When Ga3AsSb2 [P3m1] is calculated with r2SCAN meta-GGA, the elastic constant C33 is 122.9 GPa, the elastic constant C44 is 33.35 GPa, the Poisson's ratio (Hill average) is 0.236, the Vickers hardness (empirical estimate) is 5.589 GPa, the longitudinal speed of sound in a polycrystal is 4.439 km/s and the transverse speed of sound in a polycrystal is 2.608 km/s.
We ran r2SCAN meta-GGA on YRu2B2 [I4/mmm] and found that its elastic constant C33 is 191.5 GPa, its elastic constant C44 is 23.46 GPa, its Poisson's ratio (Hill average) is 0.302, its longitudinal speed of sound in a polycrystal is 5.398 km/s, its transverse speed of sound in a polycrystal is 2.876 km/s and its elastic Debye temperature is 390.1 K.
We ran DFT (PBEsol) on LaIr2GeSi [I4mm] and found that its elastic constant C33 is 216.5 GPa, its elastic constant C44 is 103.7 GPa, its Drude plasma energy (mean over directions) is 3.965 eV, its Drude plasma energy (in the basal plane) is 3.192 eV, its Drude plasma energy (along c) is 5.174 eV and its resistivity times mean free path, ρλ (mean over directions) is 17.84 10⁻¹⁶ Ω m².
We ran DFT (PBEsol) on BaCuGe2 [R-3m] and found that its elastic constant C33 is 94.00 GPa, its elastic constant C44 is 47.06 GPa, its Drude plasma energy (mean over directions) is 4.218 eV, its Drude plasma energy (in the basal plane) is 4.542 eV, its Drude plasma energy (along c) is 3.482 eV and its resistivity times mean free path, ρλ (mean over directions) is 20.07 10⁻¹⁶ Ω m².
We ran rVV10 on Sn2S2SeTe [P3m1] and found that its elastic constant C33 is 32.98 GPa, its elastic constant C44 is 7.78 GPa and its Poisson's ratio (Hill average) is 0.320.
When Au3NbS3Te [R3m] is calculated with HISS, the elastic constant C33 is 45.45 GPa, the elastic constant C44 is 23.03 GPa, the highest zone-centre vibration of the computed cell is 406.6 cm⁻¹, the Poisson's ratio (Hill average) is 0.260, the longitudinal speed of sound in a polycrystal is 2.933 km/s and the transverse speed of sound in a polycrystal is 1.671 km/s.
We ran DFT-LDA on K3H2Br [P-3m1] and found that its elastic constant C33 is 27.45 GPa, its elastic constant C44 is 14.10 GPa, its Poisson's ratio (Hill average) is 0.243, its longitudinal speed of sound in a polycrystal is 3.732 km/s, its transverse speed of sound in a polycrystal is 2.174 km/s and its elastic Debye temperature is 246.5 K.
We ran DFT (PBEsol) on Sr2Cu3Ge [R-3m] and found that its elastic constant C33 is 93.51 GPa, its elastic constant C44 is 23.89 GPa, its Drude plasma energy (mean over directions) is 4.820 eV, its Drude plasma energy (in the basal plane) is 4.329 eV, its Drude plasma energy (along c) is 5.678 eV and its resistivity times mean free path, ρλ (mean over directions) is 13.66 10⁻¹⁶ Ω m².
When CaTa2O6 [P4/mmm] is calculated with DFT (PBEsol), the elastic constant C33 is 472.0 GPa, the elastic constant C44 is 53.56 GPa, the Poisson's ratio (Hill average) is 0.303, the longitudinal speed of sound in a polycrystal is 7.051 km/s, the transverse speed of sound in a polycrystal is 3.745 km/s and the elastic Debye temperature is 524.3 K.
We ran HSE06 hybrid DFT on TiZrTa2Si2 [I4mm] and found that its elastic constant C33 is 352.6 GPa, its elastic constant C44 is 84.46 GPa and its Poisson's ratio (Hill average) is 0.324.
We ran DFT (PBEsol) on LaScSi [I4/mmm] and found that its elastic constant C33 is 129.0 GPa, its elastic constant C44 is 11.36 GPa, its Poisson's ratio (Hill average) is 0.329, its longitudinal speed of sound in a polycrystal is 4.486 km/s, its transverse speed of sound in a polycrystal is 2.266 km/s and its elastic Debye temperature is 261.0 K.
When K2NaOBr [P4/mmm] is calculated with DFT (PBEsol), the elastic constant C33 is 63.14 GPa, the elastic constant C44 is 14.75 GPa, the Poisson's ratio (Hill average) is 0.232, the longitudinal speed of sound in a polycrystal is 4.207 km/s, the transverse speed of sound in a polycrystal is 2.485 km/s and the elastic Debye temperature is 281.2 K.
We ran DFT (PBEsol) on MgYAlSi2 [P3m1] and found that its elastic constant C33 is 121.1 GPa, its elastic constant C44 is 55.83 GPa, its Poisson's ratio (Hill average) is 0.231, its longitudinal speed of sound in a polycrystal is 6.641 km/s, its transverse speed of sound in a polycrystal is 3.929 km/s and its elastic Debye temperature is 471.5 K.
We ran DFT (PBEsol) on MnPtBr6 [R-3] and found that its elastic constant C33 is 65.48 GPa, its elastic constant C44 is 24.37 GPa, its highest zone-centre vibration of the computed cell is 211.9 cm⁻¹, its Poisson's ratio (Hill average) is 0.256, its longitudinal speed of sound in a polycrystal is 3.027 km/s and its transverse speed of sound in a polycrystal is 1.733 km/s.
We ran DFT (PBEsol) on AgCuSn [I4/mmm] and found that its elastic constant C33 is 164.1 GPa, its elastic constant C44 is 9.85 GPa, its Poisson's ratio (Hill average) is 0.398, its longitudinal speed of sound in a polycrystal is 3.580 km/s, its transverse speed of sound in a polycrystal is 1.475 km/s and its elastic Debye temperature is 190.2 K.
We ran rVV10 on ZrTi2S3Se3 [P3m1] and found that its elastic constant C33 is 42.62 GPa, its elastic constant C44 is 11.49 GPa and its Poisson's ratio (Hill average) is 0.247.
When KGeO6I [P312] is calculated with PBEsol0, the elastic constant C33 is 56.54 GPa, the elastic constant C44 is 16.77 GPa, the Poisson's ratio (Hill average) is 0.280, the longitudinal speed of sound in a polycrystal is 5.116 km/s, the transverse speed of sound in a polycrystal is 2.830 km/s and the elastic Debye temperature is 386.3 K.
We ran DFT (PBEsol) on CaPdPtGa2 [I-4m2] and found that its elastic constant C33 is 156.2 GPa, its elastic constant C44 is 47.07 GPa, its Drude plasma energy (mean over directions) is 4.673 eV, its Drude plasma energy (in the basal plane) is 4.255 eV, its Drude plasma energy (along c) is 5.413 eV and its resistivity times mean free path, ρλ (mean over directions) is 14.08 10⁻¹⁶ Ω m².
When BaInBO3F2 [P63/m] is calculated with DFT (PBEsol), the elastic constant C33 is 87.91 GPa, the elastic constant C44 is 32.09 GPa, the Poisson's ratio (Hill average) is 0.303, the longitudinal speed of sound in a polycrystal is 4.459 km/s, the transverse speed of sound in a polycrystal is 2.370 km/s and the elastic Debye temperature is 334.2 K.
We ran DFT (PBEsol) on FeIr2Al3 [P4/mmm] and found that its elastic constant C33 is 395.6 GPa, its elastic constant C44 is 143.4 GPa, its largest spin moment on one atom is 0.096 μB, its Poisson's ratio (Hill average) is 0.254, its longitudinal speed of sound in a polycrystal is 6.014 km/s and its transverse speed of sound in a polycrystal is 3.455 km/s.
When Zr3TiBi2Sb2 [P3m1] is calculated with DFT (PBEsol), the elastic constant C33 is 137.1 GPa, the elastic constant C44 is 92.57 GPa, the Poisson's ratio (Hill average) is 0.297, the longitudinal speed of sound in a polycrystal is 4.282 km/s, the transverse speed of sound in a polycrystal is 2.300 km/s and the elastic Debye temperature is 264.6 K.
We ran AM05 on LaCu2BiO2Se2 [P4mm] and found that its elastic constant C33 is 97.12 GPa, its elastic constant C44 is 25.75 GPa, its Poisson's ratio (Hill average) is 0.322, its longitudinal speed of sound in a polycrystal is 3.975 km/s, its transverse speed of sound in a polycrystal is 2.037 km/s and its elastic Debye temperature is 263.1 K.
We ran r2SCAN meta-GGA on SrLaPd2Sb2 [P-3m1] and found that its elastic constant C33 is 85.77 GPa, its elastic constant C44 is 28.79 GPa, its Poisson's ratio (Hill average) is 0.332, its longitudinal speed of sound in a polycrystal is 3.849 km/s, its transverse speed of sound in a polycrystal is 1.932 km/s and its elastic Debye temperature is 216.3 K.
We ran HSE06+D3(BJ) on Pt3SSe2Te3 [P3m1] and found that its elastic constant C33 is 78.36 GPa, its elastic constant C44 is 61.60 GPa and its Poisson's ratio (Hill average) is 0.243.
When Hf2Ru3Ni [R-3m] is calculated with DFT (PBEsol), the elastic constant C33 is 362.8 GPa, the elastic constant C44 is 84.35 GPa, the Drude plasma energy (mean over directions) is 3.473 eV, the Drude plasma energy (in the basal plane) is 3.583 eV, the Drude plasma energy (along c) is 3.241 eV and the resistivity times mean free path, ρλ (mean over directions) is 9.624 10⁻¹⁶ Ω m².
When Zr3N [R-3c] is calculated with DFT (PBEsol), the elastic constant C33 is 234.8 GPa, the elastic constant C44 is 74.99 GPa, the Poisson's ratio (Hill average) is 0.290, the longitudinal speed of sound in a polycrystal is 5.886 km/s, the transverse speed of sound in a polycrystal is 3.200 km/s and the elastic Debye temperature is 408.1 K.
We ran DFT (PBEsol) on VIrPd [P63/mmc] and found that its elastic constant C33 is 525.0 GPa, its elastic constant C44 is 57.09 GPa, its Poisson's ratio (Hill average) is 0.356, its longitudinal speed of sound in a polycrystal is 5.265 km/s, its transverse speed of sound in a polycrystal is 2.492 km/s and its elastic Debye temperature is 347.8 K.
We ran DFT (PBEsol) on WCoGe [P63mc] and found that its elastic constant C33 is 276.4 GPa, its elastic constant C44 is 74.72 GPa, its Drude plasma energy (mean over directions) is 3.275 eV, its Drude plasma energy (in the basal plane) is 3.006 eV, its Drude plasma energy (along c) is 3.757 eV and its resistivity times mean free path, ρλ (mean over directions) is 11.76 10⁻¹⁶ Ω m².
We ran HISS on SrPt3Ga2 [P6/mmm] and found that its elastic constant C33 is 290.1 GPa, its elastic constant C44 is 62.60 GPa, its Poisson's ratio (Hill average) is 0.289, its longitudinal speed of sound in a polycrystal is 4.392 km/s, its transverse speed of sound in a polycrystal is 2.393 km/s and its elastic Debye temperature is 302.1 K.
We ran DFT (PBEsol) on Zr3Ti3Sn2P [P-62m] and found that its elastic constant C33 is 185.8 GPa, its elastic constant C44 is 96.67 GPa, its Poisson's ratio (Hill average) is 0.263, its longitudinal speed of sound in a polycrystal is 5.860 km/s, its transverse speed of sound in a polycrystal is 3.322 km/s and its elastic Debye temperature is 413.6 K.
We ran DFT (PBEsol) on PtNiCu6 [P4/mmm] and found that its elastic constant C33 is 223.1 GPa, its elastic constant C44 is 94.42 GPa, its Poisson's ratio (Hill average) is 0.361, its longitudinal speed of sound in a polycrystal is 4.885 km/s, its transverse speed of sound in a polycrystal is 2.280 km/s and its elastic Debye temperature is 336.6 K.
When Hf2Ti2C [P-3m1] is calculated with HSE06 hybrid DFT, the elastic constant C33 is 251.2 GPa, the elastic constant C44 is 74.28 GPa, the Poisson's ratio (Hill average) is 0.222, the longitudinal speed of sound in a polycrystal is 5.280 km/s, the transverse speed of sound in a polycrystal is 3.157 km/s and the elastic Debye temperature is 404.0 K.